1. Ba3GeSe4 [P4/mmm, no. 123]: DFT (LDA) CBM effective mass 0.23 m_0
2. GaScO3 [R32]: DFT-PBEsol CBM effective mass 0.44 m_0
3. lead monoselenide (PbSe), nanosheet, +1% equibiaxial in-plane strain: DFT (LDA) CBM effective mass 0.11 m_0
4. Ga4AlAs5 [Cm, no. 8], ε = +2% along [010], all other strain components zero: PW91 (remark: doubtful: the gap is so narrow that the bands may be inverted) CBM effective mass 0.02 m_0